Computed values

DFT (PBEsol) run on trigonal Al2BPAs2 [P3m1] (remark: without LO-TO splitting) finished: maximum zone-center phonon frequency (no LO-TO splitting) = 645 1/cm
r2SCAN meta-GGA run on TaIrRhZn [I-4m2], -0.75% uniaxial strain along [001] finished: lowest zone-center optical phonon frequency (negative if imaginary) = 135.8 1/cm
HSE06+D3 run on monoclinic Li2TeIBr5 [Cm], uniaxial [100] strain of -1% finished: a-axis length = 6.818 angstrom, length of lattice vector b = 11.86 angstrom, c-axis lattice parameter = 6.635 angstrom, crystallographic density D_x = 4.139 g/cc, average nearest-neighbor distance ⟨d_NN⟩ = 2.675 angstrom, shortest I–neighbor distance in the first coordination shell = 2.838 angstrom
PET-OMat-S (machine-learned potential) run on trigonal Cd3HgZn2Te6 [P3m1], pressure: 1 GPa finished: lowest zone-center optical phonon frequency (negative if imaginary) = 16.65 1/cm